Simulation summary

According to BEEF-vdW, a (001)-oriented surface of orthorhombic CaPtGa2 [Cmcm] (10.4 Å thick film) (remark: doubtful: it includes the strain energy of another functional's geometry) has a surface energy of 0.94 J/m^2.